Computed values

[r²SCAN] Bi2AlHf4 [#140]: plasma frequency = 2.45 eV, rms Fermi velocity = 2.85 ×10⁵ m/s, resistivity times mean free path = 26.0 ×10⁻¹⁶ Ω m², lowest plasma frequency = 2.27 eV, highest plasma frequency = 2.78 eV, resistivity times mean free path along best axis = 20.4 ×10⁻¹⁶ Ω m²
[r²SCAN] PtPd6W [#38]: plasma frequency = 3.07 eV, rms Fermi velocity = 2.83 ×10⁵ m/s, resistivity times mean free path = 17.4 ×10⁻¹⁶ Ω m², lowest plasma frequency = 2.42 eV, highest plasma frequency = 3.70 eV, resistivity times mean free path along best axis = 12.5 ×10⁻¹⁶ Ω m²
[r2SCAN+U+rVV10] FeBr2F2 [#65]: plasma frequency = 3.96 eV, rms Fermi velocity = 10.3 ×10⁵ m/s, resistivity times mean free path = 32.9 ×10⁻¹⁶ Ω m², lowest plasma frequency = 0.09 eV, highest plasma frequency = 6.86 eV, resistivity times mean free path along best axis = 11.0 ×10⁻¹⁶ Ω m²
[r²SCAN] AlAuMgCa [#38]: plasma frequency = 4.05 eV, rms Fermi velocity = 6.27 ×10⁵ m/s, resistivity times mean free path = 20.0 ×10⁻¹⁶ Ω m², lowest plasma frequency = 3.58 eV, highest plasma frequency = 4.40 eV, resistivity times mean free path along best axis = 17.3 ×10⁻¹⁶ Ω m²